Calculated properties

| crystal | symmetry | case | functional | remark | log₁₀(N_vac/N_host) for a trapped B fraction of 0.5 at T = 100 °C | log₁₀(N_vac/N_host) for a trapped B fraction of 0.5 at T = 400 °C | log₁₀(N_vac/N_host) for a trapped B fraction of 0.5 at T = 800 °C |
|---|---|---|---|---|---|---|---|
| Mo3Si | Pm-3n | boron trapped by the silicon vacancy | PBEsol on rescaled r²SCAN geometries | not checked against measurements | -72.9 | -40.5 | -25.5 |